| Formula | Symmetry | Case | Method | Surface energy σ [J m⁻²] |
|---|---|---|---|---|
| (001)-oriented orthorhombic Ca6Pt5Au surface | Immm, orthorhombic | thickness t = 7.3 Å | r2SCAN | 0.92 |
| (010)-oriented monoclinic HfSnO4 surface | P2/c, monoclinic | thickness t = 11.5 Å | r2SCAN | 1.64 |